Compound	Symmetry	Theory	Remark	Energy of mixing from GaSF and AlSF in the P3m1 structure [meV/atom]
ordered Al₀.₅Ga₀.₅SF	Pm, monoclinic	HSE06+D3	-	0.270
AlGa3S4F4	P3m1	PBEsol+D3(BJ)	doubtful: it includes the strain energy of another functional's geometry	0.441